DFT results

a-InGaO (In:Ga = 1:2), O atom (bonded to 2 In and 1 Ga; 2.68 Å from the defect) at an O vacancy holding one H (charge +1; as H on metal; the missing O was bonded to 4 In; nearest metals In at 2.1 Å, In at 2.2 Å, In at 2.3 Å, Ga at 3.3 Å and In at 3.6 Å) by HSE06 on r²SCAN geometries (remark: such values missed their lab check; a learned potential made the glass) -> ¹⁷O quadrupolar coupling constant C_Q 4.10 MHz